Calculated properties

Si(110), with one H on each top Si atom versus amorphous SiO2 with 4.1 OH per nm², initial uptake of SiH3Cl with no inhibitor, precursor pressure at the surface 10 Pa
functional: transition-state theory on r²SCAN+rVV10 (no better than guessing on published processes)
remark: this method missed its lab check on sticking probabilities; first steps on ideal surfaces, not a film's selectivity; one patch of a glass that a learned potential made; the limits are for a further step that takes 1 s or no time; the slab has a lower form; this approach missed its lab check on selectivity
lower limit of log10 of the uptake rate on H-terminated Si(110) over that on SiO2 (400 °C): -10.1
lower limit of log10 of the uptake rate on H-terminated Si(110) over that on SiO2 (500 °C): -8.7
lower limit of log10 of the uptake rate on H-terminated Si(110) over that on SiO2 (600 °C): -7.6
upper limit of log10 of the uptake rate on H-terminated Si(110) over that on SiO2 (400 °C): -8.6
upper limit of log10 of the uptake rate on H-terminated Si(110) over that on SiO2 (500 °C): -7.4
upper limit of log10 of the uptake rate on H-terminated Si(110) over that on SiO2 (600 °C): -6.5